Simulation summary

We ran r2SCAN meta-GGA on Br6 Cs1 In2 Y1 in R3, #146 and found that its electron effective mass is 2.47 electron masses.

When ordered Cs0.5Na0.5H in R3m, #160 is calculated with mBEEF, the electron effective mass is 0.47 electron masses.

We ran DFT (PBEsol) on GaAlN2 in P3m1 (at 12 GPa) and found that its electron effective mass is 0.26 electron masses.

When Ba2SrTi3O9 in P3m1 is calculated with DFT (PBEsol), the electron effective mass is 0.81 electron masses.

When ordered Mg0.5Zn0.5BeSeS in P2, #3 is calculated with mBEEF (remark: doubtful: the cell isn't fully relaxed), the electron effective mass is 0.38 electron masses.

When At3 Ca1 K1 in P63/mmc, #194 is calculated with HLE17, the electron effective mass is 1.06 electron masses.

When Cu1 Te2 Y1 in P-3m1, #164 is calculated with r2SCAN meta-GGA, the electron effective mass is 0.40 electron masses.

We ran OFR2 on MgCd2HgSe4 in I-42m and found that its electron effective mass is 0.09 electron masses.

When Ir4P4TeSe3 in R3 is calculated with r2SCAN meta-GGA, the electron effective mass is 0.64 electron masses.

We ran rSCAN on Cl4 Cs2 In1 Na1 in P2/m, #10 and found that its electron effective mass is 0.69 electron masses.

We ran HSE06 hybrid DFT on Ga5NAs4 in I-4m2 and found that its electron effective mass is 0.06 electron masses.

When Cd2 Mg3 Te6 Zn1 in P1, #1 is calculated with DFT-LDA, the electron effective mass is 0.11 electron masses.

When Ag1 S2 Sc1 in P3m1, #156 is calculated with DFT-LDA, the electron effective mass is 0.76 electron masses.

When Ca2OTe in P4/nmm is calculated with r2SCAN meta-GGA, the electron effective mass is 0.36 electron masses.

When ordered Hg0.2Zn0.8S0.2Te0.8 in R3m, #160 is calculated with r2SCAN meta-GGA (remark: doubtful: the gap is so narrow that the bands may be inverted), the electron effective mass is 0.07 electron masses.

When In3Al4SbAs6 in Cm is calculated with PBEsol+D3 (remark: doubtful: the gap is so narrow that the bands may be inverted), the electron effective mass is 0.05 electron masses.

We ran rev-vdW-DF2 on Na2 S3 in Fdd2, #43 (remark: doubtful) and found that its electron effective mass is 1.28 electron masses.

We ran GLLB-SC on As1 Cl1 Se1 in P3m1, #156 and found that its electron effective mass is 0.31 electron masses.

When C1 Cs1 F1 O3 Sr1 in P-6m2, #187 is calculated with r²SCAN+D3(BJ)-ATM, the electron effective mass is 0.53 electron masses.

When Ba1 O5 Ti2 in Pmmn, #59 is calculated with BEEF-vdW (remark: doubtful), the electron effective mass is 1.67 electron masses.

We ran r2SCAN meta-GGA on Cd4ZnSSe4 in R3m and found that its electron effective mass is 0.11 electron masses.

When Hf2ZrTiS4Se4 in C2/m is calculated with HSE06+D3(BJ), the electron effective mass is 0.43 electron masses.

When Li1 O6 Sc2 Ta1 in R3, #146 is calculated with r²SCAN+D3(BJ) (remark: doubtful), the electron effective mass is 3.20 electron masses.

We ran DFT (PBEsol) on MgCd2ZnSe4 in P3m1 and found that its electron effective mass is 0.09 electron masses.